Crystal; Space group; Functional; Remark; ΔEf [eV per atom]
ZrMoO₅; C2/c; r2SCAN+D3(BJ); -; -2.70
ScVFe₂; P4/mmm; DFT-PBEsol; -; -0.20
MgCd5S2Se4; Cm; DFT-PBEsol; -; -0.70
Ti4Ag3Au5; Imm2; PET-OMat-S (machine-learned potential); -; -0.22
MgSc₅Ir₄; P4/mmm; optB88-vdW; doubtful: it includes the strain energy of another functional's geometry; -0.91
NbPt₈; I4/mmm; SevenNet-l3i5 (machine-learned potential); -; -0.39
Al₂SSe₂; Imm2; PET-OMAD-S+D3(BJ) (machine-learned potential); -; -0.86
TiSnS2Se2; Imm2; DFT (r2SCAN); -; -0.88
Ba₂Pb₂TaNb₃O₁₂; I4mm; BEEF-vdW; doubtful: it includes the strain energy of another functional's geometry; -2.49
HfZr₂ZnP; Cmc2₁; DFT-PBEsol; -; -0.68
V₃Rh₂Pt₃; Pm; BEEF-vdW; doubtful: it includes the strain energy of another functional's geometry; -0.42
MnPt₅; Cmmm; hybrid DFT (HSE06); doubtful: it includes the strain energy of another functional's geometry; -0.42
Sc₂IrAl; P4/mmm; OFR2; -; -0.78
CaBiS2Cl; C2/m; MACE-MPA-0 (machine-learned potential); -; -1.37
Sn₂STe; Pmc2₁; DFT (r2SCAN); -; -0.35
La5ScAs2S; Cm; r2SCAN+rVV10; -; -1.23